Formula	Symmetry	Functional	Magnetic moment per atom [μB per atom]
PbGd2O2	No. 139	r²SCAN	0.00